Calculated properties

## ZnTe (F-43m) at a substitutional Li doping level of 2.8×10²⁰ cm⁻³ (Zn-site dopant fraction x = 1.56%), periodic array of neutral dopants, at the undoped r2SCAN+rVV10 lattice, no spin-orbit coupling
LAK on r2SCAN geometries results
remark: not checked against measurements
valence band maximum relative to the Fermi level: 0.100 eV
depth of the Fermi level below the CBM: 2.235 eV

## GaAlAs<sub>2</sub>:Si (P-4m2, [Si] = 3.4×10²⁰ cm⁻³, 1.56% of As sites), ordered alloy, periodic array of neutral dopants, at the undoped r2SCAN lattice, no spin-orbit coupling
DFT (r2SCAN) results
remark: not checked against measurements
depth of the Fermi level below the VBM (pristine host, same hole density, compensating jellium): 0.121 eV

## SiGe (F-43m) at a substitutional Zn doping level of 7.3×10²⁰ cm⁻³ (Si-site dopant fraction x = 3.12%), ordered alloy, periodic array of neutral dopants, at the undoped r2SCAN lattice, no spin-orbit coupling
DFT (r2SCAN) results
remark: not checked against measurements
depth of the Fermi level below the VBM (pristine host, same hole density, compensating jellium): 0.447 eV

## F-43m 3C-SiC with 1.56% B occupancy of the Si site (7.6×10²⁰ cm⁻³), periodic array of neutral dopants, at the undoped r2SCAN lattice, no spin-orbit coupling
DFT (r2SCAN) results
remark: not checked against measurements
depth of the Fermi level below the VBM (pristine host, same hole density, compensating jellium): 0.096 eV

## AlSb (F-43m) at a substitutional Cd doping level of 2.7×10²⁰ cm⁻³ (Al-site dopant fraction x = 1.56%), periodic array of neutral dopants, at the undoped r2SCAN+rVV10 lattice, no spin-orbit coupling
DFT (r2SCAN) results
remark: not checked against measurements
valence band maximum relative to the Fermi level: 0.105 eV
depth of the Fermi level below the CBM: 1.521 eV

## GaSb (F-43m) at a substitutional Sn doping level of 5.5×10²⁰ cm⁻³ (Sb-site dopant fraction x = 3.12%), periodic array of neutral dopants, at the undoped r2SCAN+rVV10 lattice, no spin-orbit coupling
LAK on r2SCAN geometries results
remark: not checked against measurements
depth of the Fermi level below the VBM (pristine host, same hole density, compensating jellium): 0.254 eV

## BP (F-43m) at a substitutional Be doping level of 6.7×10²⁰ cm⁻³ (B-site dopant fraction x = 1.56%), periodic array of neutral dopants, at the undoped r2SCAN lattice, no spin-orbit coupling
LAK on r2SCAN geometries results
remark: not checked against measurements
valence band maximum relative to the Fermi level: 0.221 eV
depth of the Fermi level below the CBM: 1.920 eV

## AlP (F-43m) at a substitutional C doping level of 7.6×10²⁰ cm⁻³ (P-site dopant fraction x = 3.12%), periodic array of neutral dopants, at the undoped r2SCAN lattice, no spin-orbit coupling
LAK on r2SCAN geometries results
remark: not checked against measurements
depth of the Fermi level below the VBM (pristine host, same hole density, compensating jellium): 0.128 eV